{"compound": "Cl-transfer step from adsorbed SiCl3 to the Mo(110) surface, SiCl3* → SiCl2* + Cl*", "method": "r2SCAN+rVV10//rev-vdW-DF2", "remark": "the same calculation in rev-vdW-DF2 missed its lab check; the saddle is mainly another motion than the bond's breaking", "transition-state energy relative to the adsorbed reactant [eV]": 0.01}
{"compound": "reaction H2* → 2 H* on Ru(0001) precovered with 0.6 cymene per nm²", "system": "1.59 nm² cell, cymene: p-cymene", "method": "optB88-vdW//rev-vdW-DF2", "remark": "the same calculation in rev-vdW-DF2 missed its lab check on clean surfaces' barriers", "transition-state energy relative to the adsorbed reactant [eV]": 0.03, "activation barrier for the back reaction starting from separately adsorbed products [eV]": 0.63, "transition-state level on the energy profile, with the gas-phase reactant as zero [eV]": -0.38}
{"compound": "chain-C6(ad) → 2 CCC(ad) on rhodium (211)", "system": "chain-C6: a chain of bare carbon atoms", "method": "r2SCAN+rVV10//rev-vdW-DF2", "remark": "the same calculation in rev-vdW-DF2 missed its lab check; the slab's lower magnetic state isn't used", "transition-state energy relative to the adsorbed reactant [eV]": 1.37}